DFT results

- VOCl3 (Pnma): r2SCAN+rVV10 cell volume per atom 25 Å³/atom
- Sc4Nb2N3S3 (C2/c): r²SCAN Fermi-level density of states 0.31 per eV per atom
- RbK2UBr6 (R3): HSE06 theoretical band gap 3.1 eV
- MnPt3 (I4/mmm): r²SCAN average net Bader charge per Mn atom 1.12 e, average net Bader charge per Pt atom -0.37 e